Formula  Space group  Theory  Remark  Result
tetragonal Mg₃Rh₂  I4/mmm  r2SCAN  -  absorption of a small sphere in water (400 to 700 nm) 23 μm²/μm³; absorption of a small sphere in water (700 to 1350 nm) 6.3 μm²/μm³
monoclinic Tl₃CeSb₂Te₆  C2/m  r2SCAN+rVV10  -  nearest neighbours (Sb–Te) 3.07 Å; nearest neighbours (Ce–Te) 3.18 Å; nearest neighbours (Tl–Te) 3.37 Å
trigonal V₂WSe₄S₂  P3m1  r2SCAN+rVV10  -  gap slope with pressure -63.0 meV/GPa; calculated gap slope with log volume 2.05 eV; calculated least direct gap slope with log volume -0.87 eV; log moment slope with log volume 0.39; hydrostatic bulk modulus 32.5 GPa
triclinic SmCo(SeO₃)₂Cl  P1̄  HSE06  4f levels left out  calculated least direct gap 4.72 eV